GLLB-SC predicts that K2TaNbO6 in Pmm2 (superlattice with 1/1 periodicity) has a theoretical VBM–CBM gap of 4.29 eV. In the lab, KTa0.5Nb0.5O3 (alloy) shows a band gap of 3.6 eV.